Within r2SCAN+rVV10, a neutral As-on-P antisite (site 3 of 3) in Al6P5As [P-4m2] (48-atom cell, from the pure elements) (remark: doubtful: it includes the strain energy of another functional's geometry) is found to have a formation energy of 0.28 eV.
Within r2SCAN+D4, a neutral C vacancy defect in SiC [I-4m2] (Si-rich chemical potentials, 32 atoms per supercell, biaxial ε<sub>∥</sub> = +1% in (001)) (remark: doubtful: it includes the strain energy of another functional's geometry) is found to have a formation energy of 4.52 eV.
Within DFT-PBE, a neutral Si vacancy defect (site 2 of 2) in ordered Ge<sub>0.25</sub>Si<sub>0.75</sub>O<sub>2</sub> [P2/m] (48-atom supercell, referenced to the pure elements) is found to have a formation energy of 13.53 eV.
Within DFT-PBE, a neutral As vacancy defect (site 2 of 2) in Cs<sub>3</sub>As<sub>5</sub>O<sub>9</sub> [P31m] (34-atom supercell, referenced to the pure elements) (remark: doubtful) is found to have a formation energy of 4.48 eV.
A neutral Al vacancy in theta-Al2Cu [I4/mcm] (24-atom cell, Al-rich) was studied in DFT-PBEsol, where its formation energy equals 1.49 eV.
Within SevenNet-0+D3(BJ) (machine-learned potential), a neutral Mo-on-W antisite defect in ordered W<sub>0.25</sub>Mo<sub>0.75</sub>S<sub>1.75</sub>Se<sub>0.25</sub> [P3m1] (48-atom supercell, referenced to the pure elements) is found to have a formation energy of -0.05 eV.
Within PET-OMat-S (machine-learned potential), a neutral Ta vacancy defect in TaCoW<sub>2</sub> [F-43m] (32-atom supercell, referenced to the pure elements) (remark: not the ground state) is found to have a formation energy of 2.73 eV.
Within SevenNet-0 (machine-learned potential), a neutral Y-on-Sc antisite (site 3 of 3) in YSc3O6 [R3] (40-atom cell, from the pure elements) is found to have a formation energy of 0.48 eV.
A neutral Ag vacancy defect (site 2 of 3) in Ag<sub>3</sub>Cu<sub>5</sub>O<sub>4</sub> [P2/m] (24-atom supercell, referenced to the pure elements) was studied in PET-OMat-S (machine-learned potential), where its formation energy equals 0.34 eV.
A neutral Si vacancy defect in ZrTaSi<sub>2</sub> [R-3m] (28-atom supercell, referenced to the pure elements) was studied in PET-OMAD-S (machine-learned potential), where its formation energy equals 2.15 eV.
A neutral Cu-on-Ta antisite defect in sulvanite-type Cu<sub>3</sub>TaSe<sub>4</sub> (32-atom supercell, referenced to the pure elements) was studied in r2SCAN+rVV10 (remark: doubtful: it includes the strain energy of another functional's geometry), where its formation energy equals 4.30 eV.
A neutral Ga vacancy defect in ordered Ga<sub>0.5</sub>Al<sub>0.5</sub>As<sub>0.5</sub>Sb<sub>0.5</sub> [R3m] (+0.8% biaxial epitaxial strain on (0001) (ordered-phase indexing), 28-atom simulation cell, elemental phases as reference) was studied in DFT-PBE (remark: doubtful), where its formation energy equals 2.09 eV.
Within DFT-PBE, a neutral S-on-Se antisite (site 1 of 3) in TaMoSSe3 [P3m1] (24-atom cell, from the pure elements) (remark: doubtful: it includes the strain energy of another functional's geometry) is found to have a formation energy of -0.65 eV.
Within DFT-PBEsol, a neutral Se vacancy defect in a sheet of NbSe<sub>2</sub> (36-site supercell, μ_Nb at the Nb-rich limit) (remark: doubtful) is found to have a formation energy of 0.23 eV.
Within SevenNet-l3i5 (machine-learned potential), a neutral N interstitial defect in HgIn [R-3m] (32-site supercell, μ_Hg at the Hg-rich limit) is found to have a formation energy of 1.44 eV.
A neutral Ba vacancy defect (site 2 of 4) in Ba<sub>3</sub>SSe<sub>2</sub> [P-6m2] (36-atom supercell, referenced to the pure elements) was studied in DFT-PBE, where its formation energy equals 6.42 eV.
Within PET-MAD-S 1.6 (machine-learned potential), a neutral Li vacancy defect in LiHg<sub>3</sub> [P6<sub>3</sub>/mmc] (Hg-rich chemical potentials, 24 atoms per supercell, biaxial ε<sub>∥</sub> = +1.2% in (0001)) is found to have a formation energy of 0.20 eV.
Within DFT-PBEsol, a neutral Hf vacancy defect in MgHf [R-3m] (32-site supercell, μ_Hf at the Hf-rich limit) is found to have a formation energy of 2.09 eV.
A neutral Ga-on-Al antisite defect in luzonite Al<sub>0.25</sub>Ga<sub>0.75</sub>As (64-atom supercell, referenced to the pure elements) was studied in r2SCAN+rVV10 (remark: doubtful: it includes the strain energy of another functional's geometry), where its formation energy equals 0.32 eV.
Within DFT-PBE, a neutral Cu vacancy in YCuZnP2 [P3m1] (30-atom cell, from the pure elements) (remark: doubtful: it includes the strain energy of another functional's geometry) is found to have a formation energy of 0.74 eV.
Within PBE+D4, a neutral Cu vacancy defect in Sr<sub>2</sub>CuO<sub>2</sub>Br<sub>2</sub> [I4/mmm] (35-atom supercell, referenced to the pure elements) (remark: doubtful: it includes the strain energy of another functional's geometry) is found to have a formation energy of 0.96 eV.
A neutral Nb-on-W antisite defect (site 2 of 2) in ordered Ta<sub>0.5</sub>Nb<sub>0.5</sub>WSe<sub>4</sub> [Pmm2] (24-atom supercell, referenced to the pure elements) was studied in PET-MAD-S 1.6 (machine-learned potential) (remark: doubtful: it includes the strain energy of another functional's geometry), where its formation energy equals -1.27 eV.
Within MACE-MPA-0+D3(BJ) (machine-learned potential), a neutral Se-on-S antisite in InGa3Se3S [P3m1] (32-atom cell, from the pure elements) is found to have a formation energy of 0.09 eV.
A neutral Cu-on-Rh antisite defect in CuRh<sub>2</sub>Se<sub>4</sub> [I4<sub>1</sub>/amd] (28-atom supercell, referenced to the pure elements) was studied in DFT-PBEsol, where its formation energy equals 1.32 eV.
Within r2SCAN+rVV10, a neutral Se vacancy defect (site 3 of 3) in ordered MoS<sub>0.5</sub>Se<sub>1.5</sub> [P3m1] (24-atom supercell, referenced to the pure elements) (remark: doubtful: it includes the strain energy of another functional's geometry) is found to have a formation energy of 2.95 eV.
A neutral O vacancy in HfZrO4 [I41/a] (24-atom cell, from the pure elements) was studied in MACE-MPA-0 (machine-learned potential), where its formation energy equals 5.86 eV.
A neutral Ga-on-Sb antisite defect (next to 3 Al and 1 Ga) in GaAl<sub>5</sub>As<sub>4</sub>Sb<sub>2</sub> [P1] (24-atom supercell, referenced to the pure elements) was studied in DFT-PBEsol (remark: doubtful), where its formation energy equals 1.51 eV.
A neutral O interstitial in Ga2AlN3 [Imm2] (30-atom cell, from the pure elements) was studied in DFT-PBE (remark: doubtful: it includes the strain energy of another functional's geometry), where its formation energy equals 1.86 eV.
Within MS2, a neutral Si interstitial in Ge5Si3 [Pmm2] (32-atom cell, Si-rich) (remark: doubtful: it includes the strain energy of another functional's geometry) is found to have a formation energy of 4.69 eV.
Within MACE-MPA-0 (machine-learned potential), a neutral O vacancy defect (4-fold site) in ordered Hf<sub>0.25</sub>Zr<sub>0.5</sub>Ti<sub>0.25</sub>O<sub>2</sub> [I-42m] (24-atom supercell, referenced to the pure elements) is found to have a formation energy of 5.28 eV.
A neutral In vacancy defect (site 1 of 4) in In<sub>4</sub>AlGaN<sub>6</sub> [Cm] (36-atom supercell, referenced to the pure elements) was studied in PET-OMat-S (machine-learned potential), where its formation energy equals 5.72 eV.
Within MACE-MPA-0 (machine-learned potential), a neutral Ga-on-Al antisite (site 4 of 4) in GaAl4N5 [R3m] (40-atom cell, from the pure elements) is found to have a formation energy of 1.84 eV.